Computed values

N_O in amorphous Ga-Zn oxide (Ga:Zn = 1:2) / DD-PBE0 (remark: a learned potential made the glass; not checked against measurements, and a related check on crystals missed) / σ(ΔE_rxn) over sites for filling V_O from ½N2 (q = 0 → -1, E_F = E_C): 0.45 eV / σ(ΔE_rxn) over sites for filling V_O from ½N2 (q = +2 → -1, E_F = E_C): 0.67 eV